First-principles data

crystal; symmetry; system; theory; remark; result
ordered In₀.₂₅Ga₀.₇₅Se; P3m1; -; DD-r²SCANH with spin-orbit coupling; -; calculated bandgap energy 1.88 eV
orthorhombic SrPbO₃; Pnma; -; r2SCAN meta-GGA; -; magnetic moment per atom 0.00 μB/atom
PbSnTe₂; P4/mmm; -; r²SCAN+rVV10; -; bulk modulus K 46 GPa
Hf₂Zr₃N₄; P3̄m1; (0001) face; RPBE; on (0001), next to Zr; "DFT-RPBE CO dissociation barrier relative to the adsorbed molecule 0.92 eV; RPBE transition-state energy for CO dissociation -1.91 eV; RPBE energy of CO fragments coadsorbed on neighboring sites -4.75 eV"
SrGa₄O₇; C2/c; (311̄) face; r²SCAN+rVV10; -; specific surface energy 1.23 J/m^2
Bi₂WO₆; C2/m; -; HSE06 hybrid DFT; -; "calculated E_g^dir 3.33 eV; calculated band gap with SOC 3.07 eV"
TaVC; P3m1; -; r2SCAN meta-GGA; -; "shear modulus 126 GPa; modulus of elasticity 323 GPa"
Sr₂₃PbHf₄O₃₂; Cmmm; -; HSE06 hybrid DFT; -; calculated bandgap energy 4.14 eV